Computed values

DFT (PBEsol) predicts that a neutral O vacancy defect (site 1 of 5) in silicon(IV) oxide (space group C2) (supercell size: 24 atoms, chemical potential limit: O-rich) (remark: doubtful) has a formation energy of 5.62 eV.
PET-OMat-S (machine-learned potential) gives a neutral P vacancy defect (4-fold site) in InBP₂ (space group P3m1) (pure-element reservoirs, 36-atom supercell) a formation energy of -0.54 eV.
rev-vdW-DF2 predicts that a neutral Ta vacancy in TaNbS4 (space group P63/mmc) (36-atom cell, from the pure elements) (remark: doubtful: it includes the strain energy of another functional's geometry) has a formation energy of 5.41 eV.
WC gives a neutral Zr-on-Hf antisite defect in HfZr₄ (space group P6̄m2) (supercell size: 40 atoms, chemical potential limit: Hf-rich) (remark: doubtful: it includes the strain energy of another functional's geometry) a formation energy of -0.03 eV.
r²SCAN+SOC predicts that the neutral Bi self-interstitial in Ge₂BiSbTe₅ (space group P1) (pure-element reservoirs, 36-atom supercell) (remark: doubtful: it includes the strain energy of another functional's geometry) has a formation energy of 0.60 eV.
DFT (PBE) predicts that a neutral C vacancy defect (next to 1 Si and 3 Ta) in TaSiC₂ (space group P6₃mc) (pure-element reservoirs, 32-atom supercell) has a formation energy of 1.01 eV.
DFT (PBEsol) predicts that a neutral Si vacancy defect (next to 1 Ge and 3 Si) in SiGe (space group R3m) (+2.4% biaxial strain in the (0001) plane (cubic {111}), 32-atom supercell, Si-rich conditions) has a formation energy of 2.90 eV.
RPBE predicts that a neutral Si vacancy defect in willemite-II trisilicon tetranitride (space group I4̄3d) (supercell size: 28 atoms, chemical potential limit: Si-rich) (remark: doubtful: it includes the strain energy of another functional's geometry) has a formation energy of 9.52 eV.
DFT (PBEsol) gives a neutral Hf-on-Ge antisite (site 1 of 2) in HfSnGe2O8 (space group C2) (24-atom cell, from the pure elements) (remark: doubtful: it relaxed to a cell whose proportions differ from the given one's by over 8%) a formation energy of -5.09 eV.
DFT (PBEsol) predicts that a neutral P vacancy defect (site 1 of 3) in InAlPAs (space group Pm) (pure-element reservoirs, 24-atom supercell) (remark: doubtful) has a formation energy of 3.24 eV.
MACE-MPA-0 (machine-learned potential) predicts that a neutral O vacancy (next to 2 Ir and 1 Rh) in RhIrO4 (space group Cmmm) (24-atom cell, from the pure elements) has a formation energy of 3.38 eV.
DFT (r2SCAN) gives the neutral N self-interstitial in WMo₃N₄ (space group P6̄m2) (pure-element reservoirs, 32-atom supercell) a formation energy of 2.88 eV.